DFT results

Within r2SCAN+rVV10, the reaction Si2Cl6 → SiCl3* + SiCl3* (dissociative adsorption; SiCl3 = trichlorosilyl) on bare Ge(100), with buckled dimers (p(2×2)) (1.28 nm² cell) is found to have a length of the new Si-Ge bond in the product (shorter of two) of 2.37 Å and a length of the new Si-Ge bond in the product (longer of two) of 2.37 Å.